Calculated properties

(benzene)(1,3-cyclohexadiene)ruthenium adsorbed on bare RuAl(110), coverage 1.00 per nm², intact by rev-vdW-DF2 (remark: partly dissociated, with a bond stretched by over 18%; at best metastable, as a reacted form is lower in r2SCAN+rVV10) -> shortest bond from adsorbate Ru to surface Al 2.37 angstrom